DFT results

crystal & space group & system & functional & remark & result \\
\hline
monoclinic ZrO$_{2}$ & - & defect pair of Si at the Zr position and Nb at the Zr position (Si$_\text{Zr}$–Nb$_\text{Zr}$), charge -1, spin 1, about C1 symmetry, nucleus: Zr with 7 O at 2.07 to 2.26 Å, 3.45 Å from the atom with the most spin & DD-PBE0 on HSE06 geometries & not checked against measurements & e²qQ/h (⁹¹Zr) -19.4 MHz \\
α-Al$_{2}$O$_{3}$ & R-3c & defect pair of Zr at the Al position and C at the Al position (Zr$_\text{Al}$–C$_\text{Al}$), charge +1, spin 1/2, about C3 symmetry, nucleus: Zr with 6 O at 2.00 to 2.10 Å, part of the defect, 3.07 Å from the atom with the most spin & HSE06 & this charge is never the stable one & e²qQ/h (⁹¹Zr) -24.3 MHz; asymmetry parameter η 0.00; spin-up minus spin-down electron count in the atom's Voronoi cell 0.007 electrons; d-orbital spin population in the atom's PAW sphere 0.002 electrons \\
HfZrO$_{4}$ & Pc & defect pair of Sc at the Hf position and La at the Hf position (Sc$_\text{Hf}$–La$_\text{Hf}$), polar orthorhombic phase, Hf and Zr in alternate (001) planes, charge -1, spin 1/2, about C1 symmetry, nucleus: Zr with 7 O at 2.03 to 2.30 Å, 3.96 Å from the atom with the most spin & PBEsol on HSE06 geometries & this charge is never the stable one & e²qQ/h (⁹¹Zr) 23.6 MHz; spin-up minus spin-down electron count in the atom's Voronoi cell 0.011 electrons \\
o-HfO$_{2}$ & Pca2$_{1}$ & defect pair of Zr at the Hf position and Y at the Hf position (Zr$_\text{Hf}$–Y$_\text{Hf}$), charge +1, spin 1, about C1 symmetry, nucleus: Zr with 7 O at 2.03 to 2.26 Å, part of the defect, 4.37 Å from the atom with the most spin & DD-PBE0 on HSE06 geometries & the electron may be partly the host's own & e²qQ/h (⁹¹Zr) -17.0 MHz; spin-up minus spin-down electron count in the atom's Voronoi cell 0.000 electrons \\
ZrSiO4 & I41/amd & Al on Si's site next to a vacancy of O, charge 0, spin 1/2, about Cs symmetry, nucleus: Zr with 7 O at 2.09 to 2.23 Å, 3.07 Å from the atom with the most spin & DD-PBE0 on HSE06 geometries & - & e²qQ/h (⁹¹Zr) -37.3 MHz; spin-up minus spin-down electron count in the atom's Voronoi cell 0.110 electrons \\
wurtzite AlN & P63mc & Si on Al's site next to Zr on Al's site, charge +1, spin 1/2, about C1 symmetry, nucleus: Zr with 5 N at 2.03 to 2.73 Å, part of the defect and with the most spin & DD-PBE0 on HSE06 geometries & not checked against measurements & e²qQ/h (⁹¹Zr) -21.0 MHz \\
hexagonal La2O3 & P-3m1 & Hf on La's site next to Zr on La's site, charge +1, spin 1/2, about Cs symmetry, nucleus: Zr with 5 O at 2.05 to 2.16 Å, part of the defect and with the most spin & r2SCAN on HSE06 geometries & this charge is never the stable one; the sign means little, as η is near 1 & e²qQ/h (⁹¹Zr) 47.3 MHz \\
cubic Y$_{2}$O$_{3}$ & - & defect pair of an O vacancy and Zr at the Y position (V$_\text{O}$–Zr$_\text{Y}$), charge 0, spin 1/2, on the Y site with 6 O at a mean 2.28 Å, about C1 symmetry, nucleus: Zr with 5 O at 2.08 to 2.32 Å, part of the defect and with the most spin & r2SCAN on HSE06 geometries & - & e²qQ/h (⁹¹Zr) -62.1 MHz; spin-up minus spin-down electron count in the atom's Voronoi cell 0.154 electrons \\
C & Fd-3m & Zr on C's site, charge +1, spin 1/2, about Cs symmetry, nucleus: Zr with 12 C at 1.90 to 2.65 Å, part of the defect, 1.9 Å from the atom with the most spin & HSE06 & - & e²qQ/h (⁹¹Zr) 33.4 MHz; asymmetry parameter η 0.45; spin-up minus spin-down electron count in the atom's Voronoi cell 0.164 electrons; local s-channel spin population (PAW-sphere projection) 0.009 electrons; integrated p spin density inside the atomic PAW sphere 0.017 electrons; d-orbital spin population in the atom's PAW sphere 0.148 electrons \\